At the HSE06 level, Mg₄KSb₃ [P4/mmm] (at p = 2 GPa) shows a lattice constant a of 4.605 Å, a lattice constant c of 10.76 Å, a density of 3.652 g/cm³, a mean distance to the nearest neighbour of 2.935 Å and a mean distance from the K site to its 20 nearest neighbours of 4.146 Å.